Calculated properties

We ran r²SCAN+rVV10 on Ba4LaSbTe4 (R3m) and found that its volumetric mass density is 5.30 g cm⁻³, its E_hull (compound itself excluded from the hull) is 41 meV/atom and its crystal binding energy relative to isolated atoms is 4.55 eV per atom.
When LaZrI6 (P2/m) is calculated with r²SCAN+rVV10, the volumetric mass density is 4.84 g cm⁻³, the E_hull (compound itself excluded from the hull) is 70 meV/atom and the crystal binding energy relative to isolated atoms is 3.74 eV per atom.
We ran r2SCAN on Na2PdCl5 (P-1) (no spin) and found that its volumetric mass density is 2.77 g cm⁻³ and its crystal binding energy relative to isolated atoms is 2.94 eV per atom.
We ran r²SCAN+U on Ni3(SeO3)3·H2O (P-1) and found that its volumetric mass density is 4.32 g cm⁻³ and its E_hull (compound itself excluded from the hull) is -2 meV/atom.
When K2ReCl6 (Fm-3m) is measured, the density is 3.34 g/cm³ (298 K). We ran r2SCAN on K2ReCl6 (P21/c) and found that its volumetric mass density is 3.25 g cm⁻³, its E_hull (compound itself excluded from the hull) is -122 meV/atom and its crystal binding energy relative to isolated atoms is 3.47 eV per atom.
We ran r2SCAN on ScAl2Cr3S8 (R-3m) and found that its volumetric mass density is 3.23 g cm⁻³, its E_hull (compound itself excluded from the hull) is 35 meV/atom, its crystal binding energy relative to isolated atoms is 4.50 eV per atom and its density of states at the Fermi energy is 0.35 per eV per atom.
We ran r²SCAN+U+rVV10 on VReBr6 (Pnnm) and found that its volumetric mass density is 5.29 g cm⁻³ and its E_hull (compound itself excluded from the hull) is 14 meV/atom.
When Sc5OsPb3 (P6_3/mcm) is calculated with r2SCAN, the volumetric mass density is 8.36 g cm⁻³, the E_hull (compound itself excluded from the hull) is 24 meV/atom, the crystal binding energy relative to isolated atoms is 4.61 eV per atom and the density of states at the Fermi energy is 0.57 per eV per atom.